First-principles data

## SrNi2Ga2 (space group I4/mmm)
PBEsol results
lowest optical phonon at the zone centre (negative if imaginary): 72.37 cm⁻¹

## Sc4Ir2Si (space group R-3m)
MACE-MPA-0 (machine-learned potential) results
lowest optical phonon at the zone centre (negative if imaginary): 67.75 cm⁻¹

## TaIr5 (space group Cmmm)
PBEsol results
lowest optical phonon at the zone centre (negative if imaginary): 120.4 cm⁻¹

## La2SeF2Cl2 (space group R-3m)
vdW-DF2 results
lowest optical phonon at the zone centre (negative if imaginary): 51.99 cm⁻¹

## ScFeSi (space group I4/mmm)
r²SCAN results
lowest optical phonon at the zone centre (negative if imaginary): 187.7 cm⁻¹

## LaRhNiP2 (space group P4/nmm)
PBEsol results
lowest optical phonon at the zone centre (negative if imaginary): 107.2 cm⁻¹

## TiAgAl2 (space group P4mm)
PET-OMat-S (machine-learned potential) results
lowest optical phonon at the zone centre (negative if imaginary): 111.3 cm⁻¹

## FeRh2Co (space group I-4m2)
MACE-MPA-0 (machine-learned potential) results
lowest optical phonon at the zone centre (negative if imaginary): 139.4 cm⁻¹

## Cu8As (space group I4/mmm)
MACE-MPA-0 (machine-learned potential) results
lowest optical phonon at the zone centre (negative if imaginary): 107.3 cm⁻¹

## ZrTaSi (space group P4/nmm)
PBEsol results
lowest optical phonon at the zone centre (negative if imaginary): 132.2 cm⁻¹

## ordered Sc0.25In0.25Al0.5N (space group C2/m)
PET-OMat-S (machine-learned potential) results
lowest optical phonon at the zone centre (negative if imaginary): 162.2 cm⁻¹

## ordered Cd0.25Zn0.75Se0.5Te0.5 (space group R3m)
Stillinger-Weber (force field) results
lowest optical phonon at the zone centre (negative if imaginary): 41.69 cm⁻¹

## CaAl2Se4 (space group I422)
PBEsol results
lowest optical phonon at the zone centre (negative if imaginary): 58.97 cm⁻¹

## SrGaBi (space group Pnma)
MACE-MPA-0 (machine-learned potential) results
lowest optical phonon at the zone centre (negative if imaginary): 28.08 cm⁻¹

## Cs2SrPb2Se4 (space group C2/m)
MACE-MPA-0 (machine-learned potential) results
lowest optical phonon at the zone centre (negative if imaginary): 22.03 cm⁻¹

## SrCu4Ga4 (space group I4/m)
PBEsol results
lowest optical phonon at the zone centre (negative if imaginary): 29.99 cm⁻¹

## IrCoNiAl3 (space group Amm2)
SevenNet-l3i5 (machine-learned potential) results
lowest optical phonon at the zone centre (negative if imaginary): 102.9 cm⁻¹

## HfZr2N (space group Cmc2_1)
MACE-MPA-0 (machine-learned potential) results
lowest optical phonon at the zone centre (negative if imaginary): 69.57 cm⁻¹

## Ag7Zn2Ga2 (space group Imm2)
PET-OMAD-S (machine-learned potential) results
remark: doubtful: it relaxed to a cell whose proportions differ from the given one's by over 8%
lowest optical phonon at the zone centre (negative if imaginary): 15.83 cm⁻¹

## Y2TeS (space group P63/mmc)
PBEsol results
lowest optical phonon at the zone centre (negative if imaginary): 78.23 cm⁻¹

## Y3NiGa3Sn2 (space group P-62m)
PBEsol results
lowest optical phonon at the zone centre (negative if imaginary): 81.10 cm⁻¹

## CsKS (space group P4/nmm)
PET-MAD-S 1.6+D3(BJ) (machine-learned potential) results
lowest optical phonon at the zone centre (negative if imaginary): 48.10 cm⁻¹

## Mo6Cr7 (space group R-3m)
SevenNet-0 (machine-learned potential) results
lowest optical phonon at the zone centre (negative if imaginary): 81.03 cm⁻¹

## Y3PdZn2 (space group P4/mmm)
PBEsol results
lowest optical phonon at the zone centre (negative if imaginary): 72.93 cm⁻¹

## TiNb2Sn (space group F-43m)
PBEsol results
lowest optical phonon at the zone centre (negative if imaginary): 156.5 cm⁻¹

## Ti3TaIn2 (space group P4/mmm)
PBEsol results
lowest optical phonon at the zone centre (negative if imaginary): 95.10 cm⁻¹

## Sc3Ru2Co (space group P4/mmm)
PBEsol results
lowest optical phonon at the zone centre (negative if imaginary): 90.59 cm⁻¹

## Ni3CuAl2 (space group P4/mmm)
PET-OMat-S (machine-learned potential) results
lowest optical phonon at the zone centre (negative if imaginary): 143.1 cm⁻¹

## YInSe3 (space group P2_1/m)
SevenNet-0 (machine-learned potential) results
lowest optical phonon at the zone centre (negative if imaginary): 20.53 cm⁻¹

## Cr8Ru5 (space group R-3m)
PBEsol results
lowest optical phonon at the zone centre (negative if imaginary): 96.60 cm⁻¹

## La2PdCuGe2 (space group P-6m2)
PET-OMat-S (machine-learned potential) results
lowest optical phonon at the zone centre (negative if imaginary): -34.54 cm⁻¹

## Pt4Cu (space group I4/m)
PBEsol results
lowest optical phonon at the zone centre (negative if imaginary): 103.6 cm⁻¹